Computed values

| formula | space group | method | remark | result |
|---|---|---|---|---|
| monoclinic La3Co4Al2 | C2/m | r²SCAN | - | density of electronic states at ε_F 0.63 per eV per atom |
| NaBaRhH6 | F-43m | r2SCAN shifted to the HSE06 gap | - | photon energy hν at the 10 per micron onset of direct absorption 4.86 eV; direct-transition absorption coefficient α(589 nm) 0.00 per μm; ideal solar conversion efficiency of a 0.5 micron thick PV cell without phonon-assisted absorption 0.0 % |
| orthorhombic NaLaP2O7 | Pnma | r²SCAN | - | m_h* along b 1.3 m0; hole effective mass along the c axis 19 m0 |
| cubic NiRh5Se8 | F-43m | r²SCAN | - | interband ε_2 at 3 eV 12; interband ε_2 at 5 eV 4.3 |
| orthorhombic Y2NiB10 | Pbam | r²SCAN | - | stiffness coefficient c44 82.1 GPa; stiffness coefficient c55 87.6 GPa; stiffness coefficient c66 207 GPa |
| PrRhO3 | Pnma | r²SCAN | - | average QTAIM atomic volume of Pr 16.0 Å³; average QTAIM atomic volume of Rh 11.7 Å³; average QTAIM atomic volume of O 11.4 Å³ |
| GdCoSi2 | Cmcm | r²SCAN | metallic, and in good metals electrons carry most of the heat | ratio of bulk modulus to shear modulus 1.91; longitudinal speed of sound 5.62 km/s; shear-wave speed c_s 3.12 km/s; mean sound velocity v_m 3.47 km/s; Debye temperature T_D 408 K; theoretical minimum κ_L 1.0 W/m-K |
| tetragonal GaSb4F13 | I-4 | r²SCAN | - | r2SCAN gap without SOC 5.13 eV |
| Cs2B12I12 | R-3 | r2SCAN+rVV10 | - | pressure coefficient of the band gap dE_g/dP -16.1 meV/GPa; theoretical derivative of the band gap with respect to ln V 0.17 eV; theoretical dE_g^dir/d ln V 0.02 eV; hydrostatic bulk modulus 10.5 GPa |
| tetragonal Li2CdI4 | I-4 | r2SCAN+rVV10 shifted to the HSE06 gap | - | photon energy hν at the 1 per micron onset of direct absorption 3.99 eV; theoretical absorption onset relative to the band gap 0.03 eV; photon energy hν at the 10 per micron onset of direct absorption 4.51 eV; direct-transition absorption coefficient α(589 nm) 0.00 per μm; ideal solar conversion efficiency of a 0.5 micron thick PV cell without phonon-assisted absorption 0.0 % |
| tetragonal Ba2Pd4ZnGe3 | P-4m2 | r²SCAN | - | density of electronic states at ε_F 0.56 per eV per atom |
| orthorhombic BaPtZn | Pnma | r²SCAN | - | nearest-neighbour bond length d(Pt–Zn) 2.56 Å; nearest-neighbour bond length d(Ba–Pt) 3.22 Å |